Ti4GaAs [I422, #97] by DFT (r2SCAN) => net magnetic moment μ 0.00 μB/atom
TmCrO3 [Pnma] by DFT-PBE => bulk modulus B_0 195 GPa